Compound	Space group	Theory	V/N [Å^3/atom]
Lu2W3O12	C2/c	r²SCAN	13.0
BaAl3Br12	R3c	r2SCAN+rVV10	40.0
Pd3AgAu	C2/m	r²SCAN	15.9
Zr3Rh2PdIn2Al	Amm2	r²SCAN	18.5
LaRuPN	P4/nmm	r²SCAN	15.9
Bi3ScCr2O12	C2/c	r²SCAN	13.8
CsNpBr6	R-3m	r2SCAN+rVV10	37.0
CsRb2WCl8	P-1	r2SCAN+U+rVV10	30.9
Ca2NiZn3Ge4	P-4m2	r²SCAN	18.3
La3Ir2B2N3	I4/mmm	r²SCAN	15.1
Mg5Hf	P4/mmm	r²SCAN	22.0
Sc8Zn	I4/mmm	r²SCAN	23.6